Formula & Space group & System & Functional & Remark & Result & measured \\
\hline
intermetallic RuNi6Cu & P4/mmm & - & PBEsol & - & atomic volume 11 A^3/atom & - \\
HfNi2Sb (hafnium nickel antimonide) & Fm-3m & - & vdW-DF-C09 & - & density of states within about 0.2 eV of the Fermi energy 0.348 states/eV per atom; average electron speed at the Fermi level 6.427 10⁵ m/s & - \\
intermetallic Ta4Ag & I4/m & - & LDA & doubtful: it includes the strain energy of another functional's geometry & ΔEf 0.2 eV per atom & - \\
Nb2MnFeIr2Al2 & P-4m2 & under biaxial strain of +1.5% in the (001) plane & PBEsol & - & magnetic moment per atom 0.1 μB/atom & - \\
intermetallic FePd6Ni2 & Fmmm & - & PBEsol & - & a 3.821 angstrom; unit cell dimension b 11.01 angstrom; unit cell dimension c 11.45 angstrom; mass density 11.19 g/cm3; mean nearest-neighbour (NN) spacing 2.578 angstrom; minimum first-shell coordination distance d_min of Pd 2.574 angstrom & - \\
intermetallic CoPt3Al12 & P4/mmm & under biaxial strain of -2.25% in the (001) plane & EAM (force field) & - & E_strained − E_unstrained 8.307 meV/atom; average in-plane stress (tensile positive) -3.904 GPa & - \\
SrCuCrS3 (strontium copper chromium sulfide) & Cmcm & magnetic ordering: 120° spiral & PBEsol & - & largest single-site spin moment (m_max) 2.814 μB; ΔE relative to the FM-initialised state 17.52 meV per Cr atom & - \\
ZrMnPd6 & P4/mmm & - & r2SCAN & - & magnetic moment per atom 0.6 μB/atom & - \\
TaCo4Al3 & I4/mmm & - & PBEsol+DMFT & - & long-time d-shell moment in the paramagnet (maximum over sites) 0.323 μB; max. d-shell μ_inst 1.384 μB; QP mass enhancement 1.610 & - \\
Na2NiO2 & Immm & -1.5% biaxial strain in the (100) plane & mBJ & - & me* 2.09 m₀ & - \\
intermetallic Ag4Ir5 & I4/mmm & - & MACE-MPA-0 (machine-learned potential) & - & ΔEf 0.1 eV per atom & - \\
C4H12F4O2Se2Sn2 & P-1 & at 4 gigapascals & HSE06+BSE & - & binding energy of the first direct exciton 0.957 eV; lowest dipole-allowed exciton energy 3.742 eV; refractive index n at 589 nm with electron-hole interaction 2.100 & - \\
intermetallic ZrMn4In & F-43m & parallel spin alignment & PBEsol & - & atomic volume 14 A^3/atom & - \\
Cu2InSn & Amm2 & - & LDA & - & calculated E_gap 0.0 eV & - \\
Na2O (sodium oxide) & P42/mnm & - & HSE06 & doubtful: it includes the strain energy of another functional's geometry & ΔEf -1.2 eV per atom & Na2O (Fm-3m): formation enthalpy = -99 kcal/mol (298 K) \\
Sn6GeSi3 & R3m & under biaxial strain of -1.5% in the (0001) plane & PET-OMAD-S (machine-learned potential) & - & atomic volume 28 A^3/atom & - \\